| Crystal | Symmetry | Method | Result |
|---|---|---|---|
| monoclinic Ag₂ZnP₂S₆ | C2/c, No. 15 | r2SCAN+rVV10 | b-axis electron effective mass 0.22 m₀; CB effective mass me* at 2° from the a* direction 0.24 m₀; electron effective mass along a direction 2° from [001] 1.9 m₀ |
| trigonal Ra₃Gd₂MoO₉ | P3̄m1, No. 164 | r2SCAN | spin splitting between the valence band edges 0.43 eV; CBM offset between the two spin channels 0.05 eV |
| orthorhombic NiPtP | Pmn2₁, No. 31 | r2SCAN | imaginary part of the dielectric constant due to interband transitions at 0.5 eV 70; imaginary part of the dielectric constant due to interband transitions at 0.75 eV 71; imaginary part of the dielectric constant due to interband transitions at 1 eV 43; imaginary part of the dielectric constant due to interband transitions at 1.25 eV 26; imaginary part of the dielectric constant due to interband transitions at 1.5 eV 21; imaginary part of the dielectric constant due to interband transitions at 2 eV 18 |
| tetragonal CeGdCu₂O₂S₂ | P4mm, No. 99 | r2SCAN shifted to the HSE06 gap | refractive index in the long-wavelength limit 2.36; high-frequency relative permittivity 5.55; real refractive index (589 nm) 2.44; long-wavelength birefringence 0.094; birefringence value (Δn) at λ = 589 nm 0.120; energy at which direct absorption first reaches 1 per micrometre 2.70 eV |
| La2Y3Co | P-1 | r2SCAN | 5d orbital population per La atom (occupied states) 2.4; occupied La 5d band center relative to the Fermi level -1.01 eV; 4f orbital population per La atom (occupied states) 0.1; occupied La 4f band center relative to the Fermi level -0.75 eV; 4d orbital population per Y atom (occupied states) 2.0; occupied Y 4d band center relative to the Fermi level -1.21 eV |
| Mn(SO4)2 | R3 | r2SCAN+U | ΔE_hull 46 meV atom⁻¹; density ρ 3.07 g/cm³ |
| orthorhombic Ti₆Fe₅Ru | Immm, No. 71 | r2SCAN | volume-normalised absorption cross-section of a small spherical particle in water over 400–700 nm 6.5 μm²/μm³; volume-normalised absorption cross-section of a small spherical particle in water over 700–1350 nm 2.4 μm²/μm³ |
| La2PdCuZn4 | Amm2 | r2SCAN | energy width ΔE of the hyperbolic window 0.00 eV; mean ε2 over 800–2500 nm (interband only, no Drude term) 38 |